DFT results

With PBEsol on HSE06 geometries, we obtain for La_Hf–La_Hf in hafnon (HfSiO4) (charge 0, spin 1, about C1 symmetry, nucleus: La with 8 O at 2.27 to 2.52 Å, part of the defect, 6.05 Å from the atom with the most spin) (remark: the defect's images may have set the spin's place; the isotropic part lacks core polarization) an isotropic part of the ¹³⁹La hyperfine tensor of -13.2 MHz and a lanthanum-139 axial hyperfine parameter b (with A∥ = a + 2b) of 24.7 MHz.
Calculations on one impact of a neutral 25 eV Ne atom on unsupported ML h-BN (incident along the normal, on a line that passes 0.71 Å from B at the top and 0.73 Å from N at the top, slab at 0 K, at the moment of the greatest force on the projectile) with r2SCAN molecular dynamics (remark: one trajectory, not a mean) yield a force experienced by the projectile of 35.0 eV/Å, an internuclear distance between the projectile and the closest B atom of 1.26 Å, a projectile position along the inward surface normal, with the highest host atom as zero of -0.98 Å and a kinetic energy carried by the projectile of 7.95 eV.